Calculated properties

| Compound | Space group | Case | Method | ¹⁴N principal hyperfine coupling constant (smallest in magnitude) [MHz] | ¹⁴N principal hyperfine coupling constant (middle by magnitude) [MHz] | A(¹⁴N) principal value (largest in magnitude) [MHz] | Core spin-polarisation contribution to the ¹⁴N Fermi contact term [MHz] |
|---|---|---|---|---|---|---|---|
| sinoite (Si2N2O) | - | point defect Co(Si), charge 0, spin 5/2, about C1 symmetry, nucleus: N with 2 Si at 1.71 to 1.72 Å and 1 Co at 1.84 Å, 1.84 Å from the atom with the most spin | HSE06 | 5.77 | 11.0 | 13.3 | -4.20 |
| wurtzite GaN | P63mc | Li on Ga's site next to Mg on Ga's site, charge -1, spin 1, about Cs symmetry, nucleus: N with 3 Ga at 1.96 Å and 1 Li at 2.27 Å, 3.55 Å from the atom with the most spin | HSE06 | -4.59 | -4.79 | 48.9 | -18.1 |
| wurtzite AlN | P63mc | Sb on N's site, charge -1, spin 1/2, about Cs symmetry, nucleus: N with 4 Al at 1.86 to 1.93 Å, 1.93 Å from the atom with the most spin | HSE06 | 24.7 | 24.8 | 29.0 | -0.77 |
| rutile SnO2 | P42/mnm | N on O's site next to Zn on Sn's site, charge +2, spin 1/2, about C1 symmetry, nucleus: N with 2 O at 1.35 to 1.36 Å and 1 Zn at 2.17 Å, part of the defect and with the most spin | HSE06 | 0.64 | -1.27 | 117 | -38.5 |